First-principles data

formula  symmetry  case  theory  N(E) within ~0.2 eV of EF [states/eV per atom]
CsCuAs  C2/m, No. 12  -1% biaxial strain parallel to (100)  r2SCAN+D3(BJ)  0.609